We ran r2SCAN on Zr4RhCu3 in R-3m and found that its E_f is -0.29 eV/atom.
We ran r2SCAN+rVV10 shifted to the HSE06 gap on La4Se7S in P1, #1 and found that its computed optical absorption onset relative to E_g is 1.17 eV, its E_onset (direct absorption, α = 10/μm) is 1.78 eV, its absorption coefficient at 589 nm from direct transitions is 31 per μm and its limiting efficiency of a 0.5-micrometre-thick solar cell based on the direct absorption spectrum is 5.4 %.
When La3Li4Ge4 in Immm, #71 is calculated with r2SCAN, the avg. Im ε_inter for λ from 800 to 2500 nm is 14.
We ran r2SCAN+rVV10 on defect chalcopyrite Al2CdTe4 and found that its conduction-band effective mass is 0.29 mₑ.
When tin-119 Mössbauer spectra of SnIn2GeBr6 in P4mm, #99 is calculated with r2SCAN+rVV10, the isomer shift (IS) at the Sn site relative to CaSnO3 or SnO2 is 3.98 mm/s, the nuclear quadrupole splitting of Sn is 0.32 mm/s, the principal EFG component V_zz at the Sn site is -3.88 ×10²¹ V/m² and the Sn quadrupolar asymmetry parameter η_Q is 0.00.
We ran r2SCAN on ZnIrNiZr in I-4m2, #119 and found that its imaginary part of the interband dielectric function at 0.5 eV is 26, its imaginary part of the interband dielectric function at 0.75 eV is 34, its imaginary part of the interband dielectric function at 1 eV is 33, its imaginary part of the interband dielectric function at 1.25 eV is 27, its imaginary part of the interband dielectric function at 1.5 eV is 26 and its imaginary part of the interband dielectric function at 2 eV is 21.
When MnAcIO6 in P312, #149 is calculated with r2SCAN, the volume is 14.7 Å^3/atom.
When Y5GeTe5 in C2/m, #12 is calculated with r2SCAN+rVV10, the shortest Y–Ge bond length is 2.87 Å and the shortest Y–Te bond length is 3.01 Å.
When NaNi(SO4)2 in P-3 is calculated with r2SCAN+U shifted to the HSE06 gap, the E_onset (direct absorption, α = 10/μm) is 1.29 eV and the limiting efficiency of a 0.5-micrometre-thick solar cell based on the direct absorption spectrum is 29.2 %.
We ran r2SCAN on Ga5CoY in P4/mmm, #123 and found that its absorption cross section per unit volume of a small sphere in water from 400 to 700 nm is 9.3 μm²/μm³ and its absorption cross section per unit volume of a small sphere in water from 700 to 1350 nm is 5.1 μm²/μm³.
When CrSeO3F in P-1, #2 is calculated with r2SCAN+U, the volume is 12.3 Å^3/atom.
When GaPtLa in P63/mmc, #194 is calculated with r2SCAN, the average Bader volume of La is 21.6 Å3, the average Bader volume of Pt is 28.5 Å3 and the average Bader volume of Ga is 18.3 Å3.